Calculated properties

At the r²SCAN+rVV10 level, germanium diselenide in C2/m shows a crystal density of 4.72 g/cm^3 and a cohesive energy of 3.45 eV per atom. Experiment gives GeSe2 (layered, α-GeS2 type, P21/c) a density of 4.39 g/cm³. Experiment gives GeSe2 (phase not stated) a cohesive energy of 3.14 eV per atom (heats of formation). According to r²SCAN+rVV10, MnPdSb₆ in Pn3̄ (remark: with spin-orbit coupling) has a signed distance to the hull of all other phases (positive above) of 42 meV/atom. According to r²SCAN+rVV10, YBiCo2Se5 in C2 has a largest site-resolved magnetic moment of 2.27 Bohr magnetons, a magnetisation μ0M of 0.00 T and a min(E_non-FM) − EFM of -171 meV per magnetic atom. According to r2SCAN meta-GGA, RuAl₂Sn₄ in C2 has a mean atomic volume of 25.9 Å³/atom. At the r²SCAN+rVV10 level, Fe3CrC2O4F12 in Cm shows a total magnetic moment per atom of 0.09 μB/atom. According to r²SCAN+rVV10, Ag12Au3Te6SBr in R3 has a crystal density of 8.58 g/cm^3 and a cohesive energy of 3.08 eV per atom. According to r2SCAN meta-GGA, Zn₂AuInO₄ in P6̄m2 has a mean atomic volume of 13.2 Å³/atom. At the r2SCAN meta-GGA level, W2NiC2 in Fmm2 shows an enthalpy of formation of -0.06 eV per atom.